Calculated properties

| Compound | Space group | Case | Functional | Remark | p-orbital spin population in the atom's PAW sphere [electrons] |
|---|---|---|---|---|---|
| hafnon (HfSiO4) | - | Si on the Hf site (SiHf), charge +1, spin 1/2, about C1 symmetry, nucleus: O with 1 Si at 1.63 Å and 2 Hf at 2.13 to 2.24 Å, 2.65 Å from the atom with the most spin | HSE06 | a lower, rearranged state exists | 0.033 |
| β-Si3N4 | - | complex of a N vacancy and a C dopant on a N site (VN–CN), charge -1, spin 1/2, on the N site with 3 Si at a mean 1.73 Å and the N site with 3 Si at a mean 1.74 Å, about Cs symmetry, nucleus: N with 3 Si at 1.72 to 1.77 Å, 1.77 Å from the atom with the most spin | HSE06 | - | 0.048 |
| α-quartz SiO2 | - | complex of H at an interstitial site and a Si vacancy (H_i–V_Si), charge +1, spin 1, about C1 symmetry, nucleus: O with 1 O at 1.21 Å, part of the defect, 1.21 Å from the atom with the most spin | HSE06 | - | 0.787 |
| α-Al2O3 | R-3c | C on Al's site next to N on O's site, charge +1, spin 1/2, about C1 symmetry, nucleus: O with 1 C at 1.31 Å and 2 Al at 2.02 to 2.21 Å, 2.3 Å from the atom with the most spin | HSE06 | this charge is never the stable one | 0.032 |
| InGaZnO4 | P2/m, No. 10 | complex of a N dopant on an O site and a N dopant on an O site (NO–NO), Ga and Zn ordered in rows, charge +3, spin 1/2, on the O site with 2 Ga and 2 Zn at a mean 1.99 Å and the O site with 1 Ga and 3 In at a mean 2.15 Å, about Cs symmetry, nucleus: O with 2 Ga at 1.83 to 1.89 Å and 2 Zn at 2.12 to 2.13 Å, 4.02 Å from the atom with the most spin | HSE06 | - | 0.013 |
| Si2N2O | Cmc21 | vacancy of Si, charge -1, spin 1/2, about C1 symmetry, nucleus: O with 2 Si at 1.63 to 1.81 Å, 3.05 Å from the atom with the most spin | HSE06 | this charge is never the stable one | 0.009 |
| monoclinic HfO2 | P21/c | Fe on Hf's site, charge +2, spin 3, about C1 symmetry, nucleus: O with 1 Fe at 1.95 Å and 3 Hf at 2.24 to 2.64 Å, 1.95 Å from the atom with the most spin | HSE06 | a lower, rearranged state exists | 0.114 |
| monoclinic Ga2O3 | - | N dopant on an O site (NO), charge +2, spin 1/2, on the O site with 3 Ga at a mean 1.91 Å, about C1 symmetry, nucleus: O with 3 Ga at 1.83 to 1.95 Å, 2.65 Å from the atom with the most spin | HSE06 | - | 0.018 |
| wurtzite AlN | - | N vacancy (VN), charge +2, spin 1/2, about C3v symmetry, nucleus: N with 4 Al at 1.84 to 1.91 Å, 1.84 Å from the atom with the most spin, mean of 3 alike | HSE06 | - | 0.021 |
| HfZrO4 | Pc | C on O's site, polar orthorhombic phase, Hf and Zr in alternate (001) planes, charge +1, spin 1/2, on the O site with 2 Hf and 2 Zr at a mean 2.19 Å, about C1 symmetry, nucleus: O with 2 Zr at 2.04 to 2.18 Å and 1 Hf at 2.10 Å, 2.72 Å from the atom with the most spin | HSE06 | this charge is never the stable one | 0.022 |
| wurtzite GaN | P63mc, No. 186 | Li dopant on a Ga site (LiGa), charge -1, spin 1/2, about C3v symmetry, nucleus: Li with 3 N at 1.96 Å, part of the defect, 2.45 Å from the atom with the most spin | HSE06 | - | 0.001 |
| cassiterite (SnO2) | - | N dopant on an O site (NO), charge +3, spin 1, about C1 symmetry, nucleus: N with 1 O at 1.27 Å and 1 Sn at 2.22 Å, part of the defect and with the most spin | HSE06 | this charge is never the stable one | 0.867 |
| m-ZrO2 | - | Sb dopant on a Zr site (SbZr), charge 0, spin 1/2, about C1 symmetry, nucleus: O with 3 Zr at 2.16 to 2.28 Å and 1 Sb at 2.23 Å, 2.23 Å from the atom with the most spin | HSE06 | this charge is never the stable one | 0.071 |
| rutile TiO2 | P42/mnm | Al on Ti's site next to a vacancy of O, charge 0, spin 1/2, about C1 symmetry, nucleus: O with 3 Ti at 1.87 to 2.01 Å, 2.01 Å from the atom with the most spin | HSE06 | - | -0.011 |
| bixbyite In2O3 | Ia-3, No. 206 | complex of an In vacancy and a F dopant on an O site (VIn–FO), charge -1, spin 1/2, on the In site with 6 O at a mean 2.19 Å, about C1 symmetry, nucleus: O with 3 In at 2.10 to 2.11 Å, 2.99 Å from the atom with the most spin | HSE06 | this charge is never the stable one | 0.023 |